DFT results

Crystal	Case	Functional	Remark	Result
InGaZnO₄ (amorphous, low density, 5.24 g/cm³)	O atom (bonded to 3 In and 1 Zn; 2.67 Å from the defect) at interstitial H (charge -1; as a hydroxyl; nearest metals Ga at 2.4 Å, Zn at 2.8 Å, In at 2.9 Å, Ga at 3.0 Å and Ga at 3.2 Å)	DFT (r2SCAN)	not checked against measurements; a learned potential made the glass; it may ionize in a larger cell; metals trap two of the electrons, and in HSE06 such forms are almost never as stable as charge +1; includes a lasting rearrangement of the glass; without the cell's charged background, about 0.2 eV higher per unit of positive charge; with the core hole its sign may differ	initial-state O 1s binding energy relative to the average for oxygen in the defect-free film -0.02 eV; defect-induced initial-state shift in the O 1s binding energy of the same atom -0.01 eV
amorphous In-Zn oxide (In:Zn = 1:1)	O atom (of a hydroxyl; neighbours Zn at 2.02 Å (which has 4 O), In at 2.19 Å (6 O); H at 0.993 Å; 0.99 Å from the defect) at interstitial H (charge -1; as a hydroxyl; nearest metals Zn at 2.5 Å, Zn at 2.5 Å, Zn at 2.6 Å, In at 2.6 Å and In at 2.6 Å)	DFT (r2SCAN)	not checked against measurements; a learned potential made the glass; metals trap two of the electrons, and in HSE06 such forms are almost never as stable as charge +1; without the cell's charged background, about 0.2 eV higher per unit of positive charge; with the core hole its sign may differ	initial-state O 1s binding energy relative to the average for oxygen in the defect-free film -0.11 eV; defect-induced initial-state shift in the O 1s binding energy of the same atom -0.21 eV
amorphous multicomponent oxide with In, Ga and Zn cations in a mole ratio of 1:3:2	O atom (bonded to 1 In and 2 Ga; 2.63 Å from the defect) at an O vacancy (charge 0; the missing O was bonded to 1 In and 2 Ga; nearest metals Ga at 1.5 Å, Ga at 1.6 Å, In at 2.7 Å, Zn at 3.3 Å and In at 3.5 Å)	DFT (r2SCAN)	not checked against measurements; a learned potential made the glass; with the core hole its sign may differ	initial-state O 1s binding energy relative to the average for oxygen in the defect-free film -0.13 eV; defect-induced initial-state shift in the O 1s binding energy of the same atom -0.03 eV
amorphous In-Ga-Zn oxide (In:Ga:Zn = 4:2:3)	O atom (bonded to 1 In and 3 Zn; 3.74 Å from the defect) at interstitial H (charge -1; as H on metal; nearest metals In at 1.8 Å, Ga at 2.3 Å, Ga at 2.7 Å, Zn at 2.8 Å and Zn at 3.0 Å)	DFT (r2SCAN)	not checked against measurements; a learned potential made the glass; usually not the lowest form at this charge; without the cell's charged background, about 0.2 eV higher per unit of positive charge; with the core hole its sign may differ	initial-state O 1s binding energy relative to the average for oxygen in the defect-free film -0.12 eV; defect-induced initial-state shift in the O 1s binding energy of the same atom 0.16 eV
amorphous multicomponent oxide with In, Ga and Zn cations in a mole ratio of 5:1:3	O atom (bonded to 3 In and 1 Zn; 2.98 Å from the defect) at interstitial H (charge +1; as a hydroxyl; nearest metals In at 2.5 Å, In at 2.6 Å, In at 2.7 Å, In at 2.7 Å and In at 3.0 Å)	DFT (r2SCAN)	not checked against measurements; a learned potential made the glass; without the cell's charged background, about 0.2 eV higher per unit of positive charge; with the core hole its sign may differ	initial-state O 1s binding energy relative to the average for oxygen in the defect-free film 0.34 eV; defect-induced initial-state shift in the O 1s binding energy of the same atom 0.12 eV
amorphous In-Ga-Zn oxide (In:Ga:Zn = 2:1:1)	O atom (bonded to 2 In and 1 Ga; 3.39 Å from the defect) at an O vacancy (charge 0; the missing O was bonded to 3 In and 1 Ga; nearest metals In at 1.8 Å, Ga at 1.9 Å, In at 2.6 Å, In at 3.4 Å and In at 3.6 Å)	DFT (r2SCAN)	not checked against measurements; a learned potential made the glass; with the core hole its sign may differ	initial-state O 1s binding energy relative to the average for oxygen in the defect-free film 0.00 eV; defect-induced initial-state shift in the O 1s binding energy of the same atom 0.07 eV
amorphous Ga-Zn oxide (Ga:Zn = 2:1)	O atom (bonded to 2 Ga and 1 Zn; 3.17 Å from the defect) at an O vacancy holding one H (charge +1; as H on metal; the missing O was bonded to 3 Ga; nearest metals Ga at 1.9 Å, Ga at 2.4 Å, Ga at 2.6 Å, Ga at 3.0 Å and Zn at 3.3 Å)	DFT (r2SCAN)	not checked against measurements; a learned potential made the glass; includes a lasting rearrangement of the glass; without the cell's charged background, about 0.2 eV higher per unit of positive charge; with the core hole its sign may differ	initial-state O 1s binding energy relative to the average for oxygen in the defect-free film -0.07 eV; defect-induced initial-state shift in the O 1s binding energy of the same atom -0.38 eV
amorphous In-Ga mixed oxide with a molar In-to-Ga ratio of 1:5	O atom (bonded to 3 In and 1 Ga; 2.57 Å from the defect) at an O vacancy (charge +2; the missing O was bonded to 2 In and 2 Ga; nearest metals Ga at 2.0 Å, In at 2.4 Å, In at 3.0 Å, Ga at 3.1 Å and In at 3.3 Å)	DFT (r2SCAN)	not checked against measurements; a learned potential made the glass; includes a lasting rearrangement of the glass; without the cell's charged background, about 0.2 eV higher per unit of positive charge; with the core hole its sign may differ	initial-state O 1s binding energy relative to the average for oxygen in the defect-free film 0.46 eV; defect-induced initial-state shift in the O 1s binding energy of the same atom 0.55 eV
amorphous multicomponent oxide with In, Ga and Zn cations in a mole ratio of 1:2:1	O atom (bonded to 1 Ga and 2 Zn; 3.26 Å from the defect) at an O vacancy holding one H (charge -1; as H on metal; the missing O was bonded to 1 Ga and 3 Zn; nearest metals Zn at 1.7 Å, Zn at 1.8 Å, Zn at 2.3 Å, Ga at 2.8 Å and In at 3.5 Å)	DFT (r2SCAN)	not checked against measurements; a learned potential made the glass; metals trap two of the electrons, and in HSE06 such forms are almost never as stable as charge +1; without the cell's charged background, about 0.2 eV higher per unit of positive charge; with the core hole its sign may differ	initial-state O 1s binding energy relative to the average for oxygen in the defect-free film -0.66 eV; defect-induced initial-state shift in the O 1s binding energy of the same atom -0.02 eV
amorphous In-Ga mixed oxide with a molar In-to-Ga ratio of 1:1	O atom (bonded to 2 Ga; 3.32 Å from the defect) at an O vacancy holding one H (charge -1; as H on metal; the missing O was bonded to 3 In; nearest metals In at 1.6 Å, In at 2.1 Å, Ga at 3.1 Å, In at 3.5 Å and In at 3.6 Å)	DFT (r2SCAN)	not checked against measurements; a learned potential made the glass; it may ionize in a larger cell; metals trap two of the electrons, and in HSE06 such forms are almost never as stable as charge +1; without the cell's charged background, about 0.2 eV higher per unit of positive charge; with the core hole its sign may differ	initial-state O 1s binding energy relative to the average for oxygen in the defect-free film 0.05 eV; defect-induced initial-state shift in the O 1s binding energy of the same atom 0.36 eV
amorphous In-Zn mixed oxide with a molar In-to-Zn ratio of 1:3	O atom (of a hydroxyl; neighbours Zn at 1.98 Å (which has 4 O), In at 2.17 Å (5 O), Zn at 2.33 Å (5 O); H at 0.996 Å; 1.0 Å from the defect) at interstitial H (charge +1; as a hydroxyl; nearest metals Zn at 2.5 Å, In at 2.6 Å, Zn at 2.6 Å, Zn at 2.6 Å and Zn at 2.6 Å)	DFT (r2SCAN)	not checked against measurements; a learned potential made the glass; without the cell's charged background, about 0.2 eV higher per unit of positive charge; with the core hole its sign may differ	initial-state O 1s binding energy relative to the average for oxygen in the defect-free film 1.10 eV; defect-induced initial-state shift in the O 1s binding energy of the same atom 1.13 eV
Ga₂O₃ with an amorphous structure	O atom (neighbours Ga at 1.84 Å (which has 4 O), Ga at 1.89 Å (4 O), Ga at 2.01 Å (6 O)), pristine, quenched model 3	DFT (r2SCAN)	not checked against measurements; a learned potential made the glass	initial-state O 1s binding energy relative to the average for oxygen in the defect-free film -0.54 eV
amorphous In-Ga-Zn oxide (In:Ga:Zn = 5:1:6)	O atom (bonded to 1 In and 3 Zn; 3.89 Å from the defect) at an O vacancy (charge +2; the missing O was bonded to 1 In, 1 Ga and 2 Zn; nearest metals In at 2.2 Å, Zn at 2.6 Å, Zn at 2.8 Å, Ga at 2.9 Å and Zn at 3.0 Å)	DFT (r2SCAN)	not checked against measurements; a learned potential made the glass; the structure isn't a minimum in HSE06; without the cell's charged background, about 0.2 eV higher per unit of positive charge; with the core hole its sign may differ	initial-state O 1s binding energy relative to the average for oxygen in the defect-free film 0.23 eV; defect-induced initial-state shift in the O 1s binding energy of the same atom -0.20 eV
amorphous In-Ga mixed oxide with a molar In-to-Ga ratio of 1:2	O atom (bonded to 1 In and 3 Ga; 3.75 Å from the defect) at an O vacancy (charge +2; the missing O was bonded to 1 In and 2 Ga; nearest metals Ga at 2.1 Å, In at 2.1 Å, Ga at 2.2 Å, Ga at 2.6 Å and Ga at 3.4 Å)	DFT (r2SCAN)	not checked against measurements; a learned potential made the glass; includes a lasting rearrangement of the glass; without the cell's charged background, about 0.2 eV higher per unit of positive charge; with the core hole its sign may differ	initial-state O 1s binding energy relative to the average for oxygen in the defect-free film 0.29 eV; defect-induced initial-state shift in the O 1s binding energy of the same atom 0.37 eV
amorphous multicomponent oxide with In, Ga and Zn cations in a mole ratio of 3:1:1	O atom (bonded to 4 In; 3.68 Å from the defect) at an O vacancy (charge +2; the missing O was bonded to 2 In and 2 Zn; nearest metals Zn at 2.2 Å, In at 2.4 Å, In at 2.5 Å, Zn at 2.7 Å and Ga at 3.4 Å)	DFT (r2SCAN)	not checked against measurements; a learned potential made the glass; without the cell's charged background, about 0.2 eV higher per unit of positive charge; with the core hole its sign may differ	initial-state O 1s binding energy relative to the average for oxygen in the defect-free film -0.17 eV; defect-induced initial-state shift in the O 1s binding energy of the same atom -0.08 eV